Simulation summary

- Mo_Zr defect in a free-standing 1T-ZrSe<sub>2</sub> monolayer: r²SCAN+rVV10 (remark: a lower bound, as the guest's own compounds aren't counted; not checked against measurements) formation energy when neutral (Zr-rich, with Mo from bcc Mo) 3.89 eV, formation energy when neutral (Se-rich, with Mo from bcc Mo) -0.60 eV
- M-phase (P21/c) ZrO<sub>2</sub> (110) film with 8 layers of metal ions and vacuum on both sides, 2 × (O → 2 F) per face per cell, cell area 39 Å²: r²SCAN+rVV10 (remark: not checked against measurements) effective coordination number in cation layer 1 (counted from the surface, mean of both faces) 5.5, effective coordination number in cation layer 2 (counted from the surface, mean of both faces) 6.8, effective coordination number in cation layer 3 (counted from the surface, mean of both faces) 6.8, effective coordination number in cation layer 4 (counted from the surface, mean of both faces) 6.7